Task: estimate the r2SCAN result for the (20-1) surface of Ba3Zn4Si2 (C2/m) (ending in Ba over Zn and, on the other side, ending in Zn over Zn).
Answer: surface energy averaged over both terminations 0.69 J m⁻² and mean tensile surface stress averaged over in-plane directions 0.2 N/m

Task: estimate the r2SCAN result for a (110)-oriented surface of ScTi2Sn (No. 63) (terminated by Sn over Ti and, on the other side, terminated by Sc over Ti).
Answer: surface energy averaged over both terminations 1.92 J m⁻² and mean tensile surface stress averaged over in-plane directions 0.9 N/m